Calculated properties

Within hybrid DFT (HSE06), InAlP2 [I-42d] is found to have a volume of 22.9 Å³ per atom.